DFT results

We ran HSE06 on tetragonal HfTiAg (P4/nmm) and found that its bulk modulus B is 117 GPa.
We ran r2SCAN on rhombohedral HgPb3S3Se (R3m) and found that its formation enthalpy is -0.52 eV per atom.
When rhombohedral LaPb3 (R-3m) is calculated with HSE06 (remark: doubtful), the DOS within ~0.4 eV of EF is 0.570 states/eV per atom.
We ran PET-OMat-S (machine-learned potential) on tetragonal sodium metagallate (NaGaO2) (I-42d) (-2% biaxial strain in the (100) plane) and found that its strain-induced change in total energy is 4.173 meV per atom and its average in-plane normal stress (+ tensile, − compressive) is -2.540 GPa.
When orthorhombic CsBeBr3 (Cmc21) is calculated with HSE06, the calculated band-gap energy is 5.69 eV.
We ran HSE06 on Al2SnTe (I-42d) (remark: doubtful) and found that its average electron effective mass is 0.18 m0.
When trigonal CoCu2Pd2 (P3m1) (at 16 GPa) is calculated with r2SCAN (remark: without LO-TO splitting), the highest-frequency Γ mode without LO–TO splitting is 299 1/cm.
We ran HSE06 on rhombohedral CaAuH3 (R3m) and found that its calculated direct band gap is 2.761 eV.